First-principles data

When BaSr2Ti3O9 (P4/mmm) (+1.5% uniaxial strain along [110]) is calculated with LAK, the effective mass of electrons is 0.64 m_e.
We ran DFT (PBE) on PZO (PbZrO₃) (P4mm) (+3.6% biaxial strain parallel to (100)) and found that its effective mass of electrons is 0.34 m_e.